Calculations on CsO [Immm] (+1% biaxial strain in the (100) plane) with PET-MAD-S 1.6 (machine-learned potential) yield an energy relative to the unstrained cell of 0.758 meV/atom and a mean in-plane stress, positive in tension of 0.421 GPa.

With Tersoff (force field), we obtain for SiO₂ [Cc, No. 9] (-4.5% [100] uniaxial strain) an energy relative to the unstrained cell of 8.837 meV/atom and a uniaxial stress, positive in tension of -3.791 GPa.

With r2SCAN meta-GGA, we obtain for TaAs [I4₁md, No. 109] (+3% biaxial (110) strain at constant perpendicular cell length) an energy relative to the unstrained cell of 41.17 meV/atom and a mean in-plane stress, positive in tension of 11.72 GPa.

With PET-OMat-S (machine-learned potential), we obtain for TaWSi2C4 [P3m1] (-0.8% biaxial strain in the (0001) plane) an energy relative to the unstrained cell of 1.942 meV/atom and a mean in-plane stress, positive in tension of -3.157 GPa.

Calculations on ordered Si₀.₂₅Ge₀.₇₅ [P3m1, No. 156] ((0001) biaxial strain, ε = -0.75%) with DFT-LDA yield an energy relative to the unstrained cell of 1.501 meV/atom and a mean in-plane stress, positive in tension of -1.519 GPa.

With GFN1-xTB (tight binding), we obtain for ordered Si₀.₅Ge₀.₂₅Sn₀.₂₅ [P3m1, No. 156] (under uniaxial strain of -2.25% in the [1-100] direction, other dimensions fixed) an energy relative to the unstrained cell of 4.736 meV/atom and a uniaxial stress, positive in tension of -2.733 GPa.

With PET-OMAD-S (machine-learned potential), we obtain for ordered AlP₀.₅As₀.₅ [P3m1, No. 156] (under uniaxial strain of +3% in the [0001] direction, other dimensions fixed) an energy relative to the unstrained cell of 8.528 meV/atom and a uniaxial stress, positive in tension of 4.123 GPa.

With CHGNet 0.3.0 (machine-learned potential), we obtain for ordered In₀.₂₅Al₀.₇₅P [P3m1, No. 156] ((11-20) biaxial strain, ε = +2%) an energy relative to the unstrained cell of 2.728 meV/atom and a mean in-plane stress, positive in tension of 1.036 GPa.

Calculations on HfZrO4 [P21/m] (-1.5% biaxial strain in the (010) plane) with DFT (PBE) yield an energy relative to the unstrained cell of 4.726 meV/atom and a mean in-plane stress, positive in tension of -4.287 GPa.

Calculations on Ag11CuSn4 [Pmm2] (-1.2% biaxial strain in the (001) plane) with PET-MAD-S 1.6 (machine-learned potential) yield an energy relative to the unstrained cell of 1.574 meV/atom and a mean in-plane stress, positive in tension of -1.161 GPa.

Calculations on ordered W₀.₅Mo₀.₅Si₂ [P2, No. 3] (under uniaxial strain of +4.5% in the [100] direction, other dimensions fixed) with DFT (PBEsol) yield an energy relative to the unstrained cell of 32.78 meV/atom and a uniaxial stress, positive in tension of 16.58 GPa.

With rigid-ion Morse (force field), we obtain for ZrTiO4 [Pmmm] (+2% uniaxial strain along [001], other dimensions held) an energy relative to the unstrained cell of 6.744 meV/atom and a uniaxial stress, positive in tension of 8.903 GPa.

With PET-OMat-S+D3(BJ) (machine-learned potential), we obtain for TiSnS₃Se [P3m1, No. 156] ((0001) biaxial strain, ε = -1.5%) an energy relative to the unstrained cell of 4.604 meV/atom and a mean in-plane stress, positive in tension of -2.322 GPa.

Calculations on BaFeCoAs₂ [I-4m2, No. 119] (+2% biaxial (001) strain at constant perpendicular cell length) with PET-OMat-S (machine-learned potential) yield an energy relative to the unstrained cell of 7.450 meV/atom and a mean in-plane stress, positive in tension of 2.830 GPa.

With PET-OMat-S+D3(BJ) (machine-learned potential), we obtain for Se [P3121] (+3% biaxial strain in the (0001) plane) an energy relative to the unstrained cell of 4.108 meV/atom and a mean in-plane stress, positive in tension of 0.844 GPa.

Calculations on Cs₂SeBr₆ [Fm-3m, No. 225] ((001) biaxial strain, ε = +0.5%) with DFT (PBEsol) yield an energy relative to the unstrained cell of 0.098 meV/atom and a mean in-plane stress, positive in tension of 0.091 GPa.

Calculations on Ba₃Zr₂TiO₉ [P4/mmm, No. 123] (-0.5% [110] uniaxial strain) with r2SCAN meta-GGA yield an energy relative to the unstrained cell of 0.339 meV/atom and a uniaxial stress, positive in tension of -1.290 GPa.

Calculations on ordered CdS₀.₅Te₀.₅ [P3m1, No. 156] (+0.5% [11-20] uniaxial strain) with PET-OMAD-S+D3(BJ) (machine-learned potential) yield an energy relative to the unstrained cell of 0.084 meV/atom and a uniaxial stress, positive in tension of 0.196 GPa.

Calculations on HfSiC₂ [P3m1, No. 156] ((11-20) biaxial strain, ε = -0.5%) with PET-MAD-S 1.6 (machine-learned potential) yield an energy relative to the unstrained cell of 0.754 meV/atom and a mean in-plane stress, positive in tension of -1.874 GPa.

With r2SCAN meta-GGA, we obtain for HfSnO₄ [Cmmm, No. 65] ((001) biaxial strain, ε = +0.5%) an energy relative to the unstrained cell of 0.564 meV/atom and a mean in-plane stress, positive in tension of 1.848 GPa.

Calculations on Ni2AuAg [Pmm2] (-3% uniaxial strain along [100], other dimensions held) with MACE-MPA-0 (machine-learned potential) yield an energy relative to the unstrained cell of 9.798 meV/atom and a uniaxial stress, positive in tension of -7.682 GPa.

Calculations on Si₆CGe₅ [P3m1, No. 156] ((0001) biaxial strain, ε = +1.5%) with PET-MAD-S 1.6 (machine-learned potential) yield an energy relative to the unstrained cell of 4.922 meV/atom and a mean in-plane stress, positive in tension of 2.667 GPa.

Calculations on CuCl₂ [Pnnm, No. 58] ((010) biaxial strain, ε = -2%) with DFT-LDA (remark: doubtful) yield an energy relative to the unstrained cell of 2.971 meV/atom and a mean in-plane stress, positive in tension of -1.433 GPa.

With DFT (PBEsol), we obtain for matlockite (PbFCl) [P4/nmm] (-1.5% biaxial strain in the (001) plane) an energy relative to the unstrained cell of 2.464 meV/atom and a mean in-plane stress, positive in tension of -1.226 GPa.

Calculations on MoAg [Cmmm] (-2% biaxial strain in the (100) plane) with MACE-MPA-0 (machine-learned potential) yield an energy relative to the unstrained cell of 2.309 meV/atom and a mean in-plane stress, positive in tension of -1.120 GPa.

Calculations on Sc₂InGa₃N₆ [Pm, No. 6] ((010) biaxial strain, ε = -1.5%) with DFT (PBEsol) yield an energy relative to the unstrained cell of 7.002 meV/atom and a mean in-plane stress, positive in tension of -7.033 GPa.

Calculations on ordered CuGa₀.₅Al₀.₅O₂ [P-3m1, No. 164] ((0001) biaxial strain, ε = +3%) with r2SCAN meta-GGA yield an energy relative to the unstrained cell of 18.32 meV/atom and a mean in-plane stress, positive in tension of 8.900 GPa.

Calculations on stannite Cu2CdSnS4 [I-42m] (+2.4% biaxial strain in the (001) plane) with DFT (PBEsol) yield an energy relative to the unstrained cell of 5.115 meV/atom and a mean in-plane stress, positive in tension of 1.702 GPa.

With PET-OMat-S (machine-learned potential), we obtain for AuCuSn₂ [P3m1, No. 156] (under uniaxial strain of +2% in the [0001] direction, other dimensions fixed) an energy relative to the unstrained cell of 3.246 meV/atom and a uniaxial stress, positive in tension of 2.308 GPa.

Calculations on lonsdaleite (C) [P63/mmc] (-4.5% biaxial strain in the (10-10) plane) with AIREBO (force field) yield an energy relative to the unstrained cell of 110.5 meV/atom and a mean in-plane stress, positive in tension of -77.83 GPa.

With GFN1-xTB (tight binding), we obtain for ordered Sn₀.₅Ge₀.₅ [Imm2, No. 44] (+2.4% biaxial (100) strain at constant perpendicular cell length) an energy relative to the unstrained cell of 13.59 meV/atom and a mean in-plane stress, positive in tension of 3.052 GPa.

Calculations on ZnAl₆SiN₈ [Pm, No. 6] ((010) biaxial strain, ε = -1.5%) with DFT (PBE) yield an energy relative to the unstrained cell of 5.713 meV/atom and a mean in-plane stress, positive in tension of -5.747 GPa.